First-principles data

Within r2SCAN meta-GGA, CuAg$_{9}$Au$_{2}$ (No. 2) is found to have a nearest neighbours (Cu–Au) of 2.79 Å, a nearest neighbours (Ag–Ag) of 2.82 Å and a nearest neighbours (Ag–Au) of 2.83 Å. SrY$_{2}$S$_{4}$ (No. 63) was studied in r2SCAN+rVV10, where its nearest neighbours (Y–S) equals 2.65 Å and its nearest neighbours (Sr–S) equals 2.90 Å. MgP (P42/mnm) was studied in r2SCAN meta-GGA, where its nearest neighbours (P–P) equals 2.23 Å and its nearest neighbours (Mg–P) equals 2.58 Å. ZnVP$_{2}$O$_{7}$ (No. 2) was studied in r2SCAN+U, where its nearest neighbours (P–O) equals 1.50 Å, its nearest neighbours (Zn–O) equals 2.00 Å and its nearest neighbours (V–O) equals 2.11 Å. CsLiCaCl$_{4}$ (No. 11) was studied in r2SCAN+rVV10, where its nearest neighbours (Li–Cl) equals 2.25 Å, its nearest neighbours (Ca–Cl) equals 2.69 Å and its nearest neighbours (Cs–Cl) equals 3.25 Å. Within r2SCAN meta-GGA, LiInSbS$_{4}$ (No. 74) is found to have a nearest neighbours (Li–S) of 2.41 Å, a nearest neighbours (In–S) of 2.61 Å and a nearest neighbours (Sb–S) of 2.63 Å. Within r2SCAN+rVV10, Ho$_{3}$NTe$_{3}$ (No. 14) is found to have a nearest neighbours (Ho–N) of 2.18 Å and a nearest neighbours (Ho–Te) of 2.99 Å. Ti$_{2}$NiGa (No. 123) was studied in r2SCAN meta-GGA, where its nearest neighbours (Ti–Ni) equals 2.62 Å and its nearest neighbours (Ga–Ga) equals 2.76 Å. Mn$_{4}$CrSe$_{8}$ (No. 166) was studied in r2SCAN meta-GGA, where its nearest neighbours (Mn–Se) equals 2.52 Å and its nearest neighbours (Cr–Se) equals 2.56 Å. Within r2SCAN meta-GGA, UNi$_{4}$Zn (No. 216) is found to have a nearest neighbours (Ni–Ni) of 2.39 Å, a nearest neighbours (Ni–Zn) of 2.83 Å and a nearest neighbours (U–Ni) of 2.84 Å. SnAs$_{4}$Te$_{7}$ (No. 164) was studied in r2SCAN+rVV10, where its nearest neighbours (As–Te) equals 2.83 Å and its nearest neighbours (Sn–Te) equals 3.09 Å. Within r2SCAN meta-GGA, Pd$_{6}$ZnAs (No. 123) is found to have a nearest neighbours (Pd–As) of 2.74 Å, a nearest neighbours (Pd–Pd) of 2.74 Å and a nearest neighbours (Pd–Zn) of 2.74 Å. RbTl2SnBr5 (Cmcm) was studied in r2SCAN+rVV10, where its nearest neighbours (Sn–Br) equals 2.78 Å, its nearest neighbours (Tl–Br) equals 3.05 Å and its nearest neighbours (Rb–Br) equals 3.34 Å. C3H5N5O (P21/c) was studied in r2SCAN+rVV10, where its nearest neighbours (H–N) equals 1.01 Å, its nearest neighbours (C–N) equals 1.17 Å and its nearest neighbours (C–O) equals 1.24 Å. LuSc$_{2}$Pd$_{4}$Si$_{4}$ (No. 71) was studied in r2SCAN meta-GGA, where its nearest neighbours (Pd–Si) equals 2.43 Å, its nearest neighbours (Sc–Si) equals 2.83 Å and its nearest neighbours (Lu–Si) equals 2.94 Å. SrPuO2(TeO3)2 (C2/m) was studied in r2SCAN+rVV10, where its nearest neighbours (Pu–O) equals 1.78 Å, its nearest neighbours (Te–O) equals 1.84 Å and its nearest neighbours (Sr–O) equals 2.45 Å.